Calculated properties

formula, symmetry, theory, result
Ta-Nb compound Ta4Nb, I4/m, r2SCAN, interband ε2 (3 eV) 16; interband ε2 (5 eV) 17
TmNi10Si2, P4/nmm, r2SCAN, interband ε2 (3 eV) 12; interband ε2 (5 eV) 5.9
Sc-Zn-Al compound Sc6Zn2Al, Immm, r2SCAN, interband ε2 (3 eV) 8.1; interband ε2 (5 eV) 5.4
Sr-La-Au-In compound SrLaAuIn, F-43m, r2SCAN, interband ε2 (3 eV) 5.4; interband ε2 (5 eV) 5.5
Th-Mg-Hg compound ThMgHg, P-62m, r2SCAN, interband ε2 (0.5 eV) 56; interband ε2 (0.75 eV) 59; interband ε2 (1 eV) 52; interband ε2 (1.25 eV) 48; interband ε2 (1.5 eV) 38; interband ε2 (2 eV) 24
Ti4InGe7 (titanium indium germanide), I-4m2, r2SCAN, interband ε2 (3 eV) 22; interband ε2 (5 eV) 14
Sr2Pd4Ge3P, P-4m2, r2SCAN, interband ε2 (3 eV) 5.5; interband ε2 (5 eV) 7.2
W-Ru-Ir compound W2Ru5Ir, I4/mmm, r2SCAN, interband ε2 (3 eV) 30; interband ε2 (5 eV) 13
Cr-Mn compound CrMn, Pm-3m, r2SCAN, interband ε2 (0.5 eV) 18; interband ε2 (0.75 eV) 3.1; interband ε2 (1 eV) 4.9; interband ε2 (1.25 eV) 7.9; interband ε2 (1.5 eV) 13; interband ε2 (2 eV) 9.8
NiB (nickel boride), I4_1/amd, r2SCAN, interband ε2 (0.5 eV) 75; interband ε2 (0.75 eV) 23; interband ε2 (1 eV) 21; interband ε2 (1.25 eV) 24; interband ε2 (1.5 eV) 22; interband ε2 (2 eV) 20
Ti-Ni-Cu compound Ti4Ni5Cu, P4/mmm, r2SCAN, interband ε2 (3 eV) 22; interband ε2 (5 eV) 9.2
KZn2Ge2 (potassium zinc germanide), I4/mmm, r2SCAN, interband ε2 (3 eV) 21; interband ε2 (5 eV) 8.5
Sc-Zn-Ga compound Sc2ZnGa8, P4/mmm, r2SCAN, interband ε2 (3 eV) 17; interband ε2 (5 eV) 7.4
La3SiTe2, Immm, r2SCAN+rVV10, interband ε2 (3 eV) 7.6; interband ε2 (5 eV) 9.9
Ca-Mg-Zn compound Ca2MgZn3, R-3m, r2SCAN, interband ε2 (0.5 eV) 68; interband ε2 (0.75 eV) 39; interband ε2 (1 eV) 44; interband ε2 (1.25 eV) 21; interband ε2 (1.5 eV) 17; interband ε2 (2 eV) 8.8
Zr3Fe3CuGe2 (zirconium iron copper germanide), P-62m, r2SCAN, interband ε2 (3 eV) 14; interband ε2 (5 eV) 9.5
La-Mg-Ag compound LaMg6Ag4, P-6m2, r2SCAN, interband ε2 (3 eV) 9.3; interband ε2 (5 eV) 2.9
Ni2TiAl, Fm-3m, r2SCAN, interband ε2 (3 eV) 22; interband ε2 (5 eV) 6.1
Sc-Mg-In compound Sc2MgIn5, Amm2, r2SCAN, interband ε2 (3 eV) 17; interband ε2 (5 eV) 5.5
Ca2Ir2InAl3, Cm, r2SCAN, interband ε2 (0.5 eV) 53; interband ε2 (0.75 eV) 29; interband ε2 (1 eV) 27; interband ε2 (1.25 eV) 21; interband ε2 (1.5 eV) 19; interband ε2 (2 eV) 9.7
Ti-Pt-Zn-Ga compound TiPt2Zn2Ga, Pmc2_1, r2SCAN, interband ε2 (3 eV) 18; interband ε2 (5 eV) 11
Zr2CuP, Amm2, r2SCAN, interband ε2 (0.5 eV) 23; interband ε2 (0.75 eV) 23; interband ε2 (1 eV) 21; interband ε2 (1.25 eV) 15; interband ε2 (1.5 eV) 16; interband ε2 (2 eV) 17
Sb3Te2S2, C2/m, r2SCAN+rVV10, interband ε2 (0.5 eV) 49; interband ε2 (0.75 eV) 26; interband ε2 (1 eV) 19; interband ε2 (1.25 eV) 29; interband ε2 (1.5 eV) 28; interband ε2 (2 eV) 20
Mg-Cu-In compound Mg6Cu2In, Immm, r2SCAN, interband ε2 (0.5 eV) 141; interband ε2 (0.75 eV) 128; interband ε2 (1 eV) 80; interband ε2 (1.25 eV) 46; interband ε2 (1.5 eV) 34; interband ε2 (2 eV) 15
SrPd2SnAs (strontium palladium tin arsenide), P4/nmm, r2SCAN, interband ε2 (3 eV) 6.7; interband ε2 (5 eV) 7.5
Eu-Pd compound Eu3Pd2, R-3, r2SCAN, interband ε2 (0.5 eV) 54; interband ε2 (0.75 eV) 34; interband ε2 (1 eV) 28; interband ε2 (1.25 eV) 24; interband ε2 (1.5 eV) 20; interband ε2 (2 eV) 15
Sc-Rh-Bi compound ScRhBi, F-43m, r2SCAN, interband ε2 (3 eV) 14; interband ε2 (5 eV) 13
Ni-Pt-Au compound Ni2PtAu, P4/mmm, r2SCAN, interband ε2 (0.5 eV) 126; interband ε2 (0.75 eV) 65; interband ε2 (1 eV) 42; interband ε2 (1.25 eV) 34; interband ε2 (1.5 eV) 28; interband ε2 (2 eV) 16
Sr-Y-Ga compound SrYGa2, P4/mmm, r2SCAN, interband ε2 (3 eV) 10; interband ε2 (5 eV) 5.1
La-Ni-Pd compound LaNiPd, P-6m2, r2SCAN, interband ε2 (0.5 eV) 35; interband ε2 (0.75 eV) 26; interband ε2 (1 eV) 27; interband ε2 (1.25 eV) 28; interband ε2 (1.5 eV) 28; interband ε2 (2 eV) 24
TaNi7P2, I4/mmm, r2SCAN, interband ε2 (0.5 eV) 52; interband ε2 (0.75 eV) 28; interband ε2 (1 eV) 29; interband ε2 (1.25 eV) 30; interband ε2 (1.5 eV) 43; interband ε2 (2 eV) 23
V6GeAs, Pm-3, r2SCAN, interband ε2 (0.5 eV) 64; interband ε2 (0.75 eV) 46; interband ε2 (1 eV) 39; interband ε2 (1.25 eV) 45; interband ε2 (1.5 eV) 39; interband ε2 (2 eV) 35